Hf2Si2O5N2 with an amorphous structure, reaction Hf-O + HBr → Hf-Br + H-O of one molecule with one Hf-O bond, at one 2.27 Å bond picked as typical, with the attacked Hf bonded to 5 O and 2 N, and the leaving O to 3 Hf at angles of 101° and 106° to the bond, in the product; r2SCAN+rVV10 (remark: a learned potential made the glass; other bonds change too; the molecule falls apart with no barrier; the attacked bond doesn't fully break); Bader charge of the attacked Hf: 2.53 e; Bader charge of the leaving O: -1.35 e; Bader charge of the molecule's Br: -0.61 e; Bader charge of the transferred H: 0.66 e